First-principles data

Within a mean-field microkinetic model on optB88-vdW//rev-vdW-DF2 (worse than guessing on published processes), thermal atomic layer deposition of ruthenium from Ru(acac)2(CO)2 and HCHO on the Ru(0001) surface (doses: 10 Pa for 2 s then 100 Pa for 10 s, with 5 s purges, acac: acetylacetonate) (remark: this model missed its lab check; the model has no sink for the precursor's carbon, so any that stays limits growth; self-limited growth, with solid C favoured) is found to have a net Ru deposition per ALD cycle at 300 °C of 0.19 atoms/nm².